| formula | space group | functional | energy relative to the composition-weighted average of MgCo₂S₄ and CaCo₂S₄ in their Fd3̄m forms [meV/atom] |
|---|---|---|---|
| calcium magnesium cobalt sulfide CaMgCo₄S₈ | F4̄3m | DFT-LDA | 6.591 |